reaction Ru(C2H5)Cp(CO)2* → Ru(CH3CH)Cp(CO)2* + H* on Ru(0001) precovered with 7.5 H per nm², 1.59 nm² cell
functional: RPBE//rev-vdW-DF2
activation energy from the adsorbed reactant: 0.42 eV
energy of the activated complex relative to the reactant in the gas phase: 0.38 eV
change in transition-state energy from the clean surface, with both energies relative to the gas: 0.26 eV

the reaction CH3OH* → CH3O* + H* on Mo(110) precovered with 6.2 Br per nm², 1.12 nm² cell
functional: optB88-vdW//rev-vdW-DF2
remark: the same calculation in rev-vdW-DF2 missed its lab check on clean surfaces' barriers
activation energy from the adsorbed reactant: 0.49 eV
reverse activation barrier from the separately adsorbed products: 1.82 eV
change in transition-state energy from the clean surface, with both energies relative to the gas: 0.18 eV